Compound & Case & Theory & Remark & Core-level Rh 3d5/2 binding energy (from the Fermi level, calibrated to one measured line) [eV] & Core-level Rh 3d5/2 binding-energy shift (relative to the substrate's own line) [eV] \\
\hline
clean Rh(111) & surface Rh atom (bonded to 9 Rh, and to Al of the adsorbate; level with the adsorbate-free surface's top heavy atom) beside intact adsorbed AlMe2(OiPr), adsorption density 1.01 nm⁻² & RPBE ΔSCF on r2SCAN+rVV10 geometries & its lab check passed, but had no case like this; partly dissociated, with a bond stretched by over 18%; at best metastable, as a reacted form is lower & 306.79 & -0.43 \\